r²SCAN run on GaAlS3 (R32) finished: elastic Debye temperature = 458.4 K
GGA-PBEsol run on tetragonal zirconium monosulfide (P4/nmm, #129), +0.8% biaxial strain parallel to (110) (remark: doubtful) finished: mean Fermi velocity = 4.966 10⁵ m/s
r²SCAN run on hexagonal LaCu2Ag3 (P6/mmm, #191), lattice fixed to that of LaPt2Ag3 finished: density of states within about 0.2 eV of the Fermi level = 0.502 states/eV per atom, Drude plasma energy (mean over directions) = 4.673 eV, Drude plasma energy (in the basal plane) = 3.377 eV, Drude plasma energy (along c) = 6.535 eV, resistivity times mean free path, ρλ (mean over directions) = 15.99 10⁻¹⁶ Ω m², resistivity times mean free path, ρλ (in the basal plane) = 28.29 10⁻¹⁶ Ω m²
PET-MAD-S 1.6 (machine-learned potential) run on tetragonal PtPd2Ga (P4/mmm, #123) finished: elastic constant C44 = 81.23 GPa, Poisson's ratio (Hill average) = 0.359, longitudinal speed of sound in a polycrystal = 4.269 km/s, transverse speed of sound in a polycrystal = 2.004 km/s, elastic Debye temperature = 273.9 K
MACE-MPA-0 (machine-learned potential) run on trigonal In3NAsSb (P3m1, #156) finished: formation energy = 0.1 eV/atom
DFT-LDA run on tetragonal BaAuSn3 (I4mm, #107) finished: formation energy = -0.6 eV/atom
r²SCAN run on SrLiO2 (P4/mmm), on the lattice of SrAgO2 (remark: doubtful) finished: Drude plasma energy (along c) = 1.098 eV, resistivity times mean free path, ρλ (along c) = 56.46 10⁻¹⁶ Ω m²
GGA-PBEsol run on Zr4Ta4Si3Ge (I4mm) finished: bulk modulus = 167 GPa
r²SCAN run on hexagonal Pt3Sn (P63/mmc, #194) finished: density = 17.88 g/cm³, mean distance to the nearest neighbour = 2.838 Å, lattice constant a = 5.713 Å, lattice constant c = 4.626 Å, mean distance from the Pt site to its 12 nearest neighbours = 2.848 Å
r²SCAN run on orthorhombic Hf2Mo (Cmcm, #63), +2% axial strain in the [010] direction finished: lowest optical phonon at the zone centre (negative if imaginary) = 75.46 cm⁻¹
SOGGA11 run on Rb2AuCuSe2 (C2/m) finished: calculated band gap = 1.6 eV
HSE run on cubic Ca2ScNbO6 (Fm-3m, #225) finished: calculated smallest direct gap = 4.335 eV